Computed values

TiAlO3 (Pnma); BEEF-vdW; net magnetization 0.20 Bohr magnetons per atom
CoSc3Hf3Sb2 (P-62m); LDA; near-Fermi-level density of states (DOS, window half-width ≈ 0.2 eV) 1.290 states/eV per atom
MnTiF6 (P-1); HSEsol; largest atomic spin magnetic moment 4.441 Bohr magnetons
Mn5Ge (P-62m); MACE-MPA-0 (machine-learned potential) (remark: without LO-TO splitting); highest optical phonon frequency at Γ 219 cm⁻¹
Sn3In3Ni4 (P3m1); BEEF-vdW (remark: doubtful: it includes the strain energy of another functional's geometry); formation energy per atom -0.10 eV per atom
Y3C2 (R-3m), under biaxial strain of +0.8% in the (11-20) plane; r²SCAN; near-Fermi-level density of states (DOS, window half-width ≈ 0.2 eV) 0.258 states/eV per atom
FeSc2Mg (P4/mmm); WC (remark: doubtful); average v_F 3.173 10⁵ m/s
tantalum phosphide (TaP) (I4_1md), under uniaxial strain of -0.8% in the [110] direction; r²SCAN; average volume per atom 15.7 Å³/atom
Ca3AsBrCl2 (P4/mmm), at the lattice parameters of Ca3PBrCl2; r2SCANh; computed bandgap 2.57 eV
ordered Cd0.5Hg0.5S (Pna2_1), (001) plane strained biaxially by +1.5%, remaining dimensions unchanged; GGA-PBEsol; computed bandgap 0.25 eV
CdPb4Se2Te3 (R3m); PET-OMat-S (machine-learned potential); average volume per atom 41.4 Å³/atom
Nb2SrCa3O9 (P-3m1); HSE; electron band mass 0.68 m_e
WVNb2 (P4/mmm); vdW-DF3-opt1; near-Fermi-level density of states (DOS, window half-width ≈ 0.2 eV) 1.201 states/eV per atom; average v_F 4.778 10⁵ m/s
Ga6Sr4O12S (I-43m), under biaxial strain of +0.75% in the (001) plane; HSE; computed E_g (direct) 3.780 eV
Co2FeGe (P4/mmm); MACE-MPA-0 (machine-learned potential); lowest q = 0 optical phonon frequency ν_opt (minus sign if imaginary) 141.2 cm⁻¹
Ni5PtCo6 (Immm); MACE-MPA-0 (machine-learned potential); lowest q = 0 optical phonon frequency ν_opt (minus sign if imaginary) 115.9 cm⁻¹
C4H10F4GeS2 (P2_1/c), at 4.5 GPa; rVV10 (remark: without LO-TO splitting); highest optical phonon frequency at Γ 3131 cm⁻¹
TiCoNi2 (P4/mmm), on the lattice of TiNi2Pd; GGA-PBEsol; near-Fermi-level density of states (DOS, window half-width ≈ 0.2 eV) 0.921 states/eV per atom; average v_F 1.765 10⁵ m/s; near-E_F spin polarization -74.41 %; G_H 81.58 GPa; Young's modulus (Voigt–Reuss–Hill average) 202.8 GPa; C11 201.7 GPa
C5H13Cl3N2Zn (P2_1), at 6 GPa; HSE06+D3; computed E_g (direct) 7.108 eV
NiLa2Sb (Pnma), under uniaxial strain of +2% in the [001] direction; r²SCAN; maximum first-shell La–neighbour separation r_max 2.990 Å; strain averaged over the two transverse directions -0.570 %
AuBe5-type Ni5U, under biaxial strain of +2% in the (001) plane; GGA-PBEsol; average volume per atom 12.6 Å³/atom
hexagonal La2O3 (P-3m1), +4.5% shear strain between [1-100] and [0001]; HSE; electron band mass 1.02 m_e
AlCdAsTe (R3m); SevenNet-l3i5 (machine-learned potential); average volume per atom 29.0 Å³/atom
HgCdTl4Si2Se8 (P-42m); GW (G0W0 from r2SCAN); computed bandgap 1.66 eV
VBSe (R-3m); PBEsol+DMFT; max. long-lived d moment (PM state) 0.114 Bohr magnetons; instantaneous d-shell moment (maximum over sites) 1.787 Bohr magnetons; mass enhancement m*/m 1.186
Ti2Sn2S5Se3 (P3m1); r²SCAN; computed E_g (direct) 0.421 eV
VHfO4 (I-4m2); GGA-PBEsol; net magnetization 0.16 Bohr magnetons per atom
TiZrSe3Te (Cm); rev-vdW-DF2; near-Fermi-level density of states (DOS, window half-width ≈ 0.2 eV) 0.259 states/eV per atom
NiCrHf2 (P4/mmm), at the lattice parameters of Hf2CrPt; r²SCAN; C12 65.30 GPa; C13 90.31 GPa; C33 127.8 GPa; C44 52.30 GPa; largest atomic spin magnetic moment 2.123 Bohr magnetons; polycrystalline Poisson's ratio ν (Hill average) 0.328
Ti2Ta2Nb2C3 (C2/m), -1.5% uniaxial strain along [100]; SevenNet-0 (machine-learned potential); energy difference ΔE with respect to the unstrained lattice 1.469 meV per atom; axial stress under uniaxial loading (tensile positive) -2.209 GPa
Al6Pd2CaSr (Amm2); PET-OMat-S (machine-learned potential) (remark: without LO-TO splitting); highest optical phonon frequency at Γ 314 cm⁻¹
MoMg3O6 (C2/m); TM (remark: doubtful: it includes the strain energy of another functional's geometry); formation energy per atom -2.42 eV per atom